Formula & Space group & Case & Functional & Remark & Result \\
\hline
orthorhombic SbAs & #44 & - & revTPSS & doubtful & density of states within about 0.4 eV of the Fermi energy 0.144 states/eV per atom \\
Au3Ag2In4 & P3m1 & neutral In-on-Au antisite (next to 4 Ag and 4 In), 36-atom cell & optB88-vdW & - & density of states within about 0.4 eV of the Fermi energy 0.344 states/eV per atom \\
Sc2C & P-3m1 & - & vdW-DF-cx & - & density of states within about 0.4 eV of the Fermi energy 0.843 states/eV per atom \\
Ta3Ir5 & Cmmm & neutral Ir vacancy (site 3 of 3), 32-atom cell & r2SCAN+SOC & - & density of states within about 0.4 eV of the Fermi energy 0.618 states/eV per atom \\
rhombohedral Ti₄NbC₃N₂ & #166 & - & r2SCAN+SOC & - & density of states within about 0.4 eV of the Fermi energy 0.297 states/eV per atom \\
FeIrB & Fdd2 & neutral C interstitial, 24-atom cell & r2SCAN+rVV10 & - & density of states within about 0.4 eV of the Fermi energy 0.458 states/eV per atom; near-EF spin polarization -42.17 %; net spin magnetic moment per cell 21.14 Bohr magnetons; maximum atom-resolved spin moment 2.932 Bohr magnetons \\
tetragonal TaNb₂MoCo₁₂ & #107 & neutral molybdenum antisite on the niobium site (MoNb) (site 1 of 2), 32-atom cell & HSE06 hybrid DFT & - & density of states within about 0.4 eV of the Fermi energy 0.517 states/eV per atom \\
trigonal Ti₃Nb₂W₂N₇ & #156 & tantalum-for-niobium substitution (TaNb) (site 1 of 2), 25% Ta & TM & - & density of states within about 0.4 eV of the Fermi energy 0.365 states/eV per atom \\
tetragonal BaTeS₂ & #99 & - & DFT-LDA & - & density of states within about 0.4 eV of the Fermi energy 0.245 states/eV per atom \\
rhombohedral Sc₄RuZnGa₂ & #166 & gold-for-ruthenium substitution (AuRu), 1 in 4 & r2SCAN meta-GGA & - & density of states within about 0.4 eV of the Fermi energy 0.453 states/eV per atom \\
Sr2CaIr & Pnma & neutral Ir vacancy, 32-atom cell & DFT (PBEsol) & - & density of states within about 0.4 eV of the Fermi energy 0.629 states/eV per atom \\
tetragonal Rh₃CuAl₂ & #123 & neutral copper antisite on the rhodium site (CuRh) (8-fold site), 24-atom cell & HSE06 hybrid DFT & - & density of states within about 0.4 eV of the Fermi energy 0.267 states/eV per atom \\
tetragonal CaPtN & #131 & neutral nitrogen interstitial (Nᵢ), 24-atom cell & HSE06 hybrid DFT & - & density of states within about 0.4 eV of the Fermi energy 0.260 states/eV per atom \\
monoclinic SnSi₃C & #12 & - & HSE06 hybrid DFT & - & density of states within about 0.4 eV of the Fermi energy 0.241 states/eV per atom \\
SrCa2YPt & P2/m & - & r2SCAN meta-GGA & - & density of states within about 0.4 eV of the Fermi energy 0.738 states/eV per atom \\
rhombohedral TaBi₆O₁₂ & #148 & - & r2SCAN meta-GGA & doubtful: the cell's symmetry or starting geometry may have kept it from a lower structure & density of states within about 0.4 eV of the Fermi energy 0.402 states/eV per atom \\